Crystal & Space group & Functional & Average distance from Sr to its 5 nearest neighbors [Å] \\
\hline
SrCaTi₂O₆ & Imm2 & DFT (r2SCAN) & 2.579 \\
Sr₂HfPtO₆ & C2/m & DFT (r2SCAN) & 2.619 \\